Calculated properties

r²SCAN on HSE06 geometries gives an arsenic–carbon defect pair (AsSi–CO) in α-quartz silica (space group P3221) (charge 0, spin 1/2, about C1 symmetry, nucleus: O with 1 Si at 1.61 Å and 1 As at 1.80 Å, 2.74 Å from the atom with the most spin) (remark: in a test radical the isotropic part was over 25% off the all-electron value) an isotropic ¹⁷O hyperfine constant A_iso of -16.6 MHz and an electron–nuclear dipolar coupling constant T for ¹⁷O (A∥ = A_iso + 2T) of -5.89 MHz.
HSE predicts that hafnium-site gold (AuHf) in monoclinic hafnium oxide (space group P21/c) (charge +2, spin 1/2, about C1 symmetry, nucleus: O with 3 Hf at 2.15 to 2.20 Å, with the most spin) has an isotropic ¹⁷O hyperfine constant A_iso of -49.2 MHz, an electron–nuclear dipolar coupling constant T for ¹⁷O (A∥ = A_iso + 2T) of -120 MHz, an eQV_zz/h at the ¹⁷O nucleus of -13.0 MHz, an asymmetry parameter of the electric-field-gradient (EFG) tensor of 0.05, a Voronoi atomic spin population ρ of 0.780 electrons and a s-orbital spin population in the atom's PAW sphere of 0.012 electrons.